{"formula": "β-Si3N4(0001) surface with 6.0 NH2/nm² and 6.0 NH/nm²", "case": "reaction N-H* + Cu(dmap)2 → N-Cu(dmap)* + Hdmap (first ligand exchange; dmap = 1-dimethylamino-2-propoxo), 1.50 nm² simulation cell", "xc": "r²SCAN+rVV10", "length of the newly formed Cu-N bond in the product [Å]": 1.80}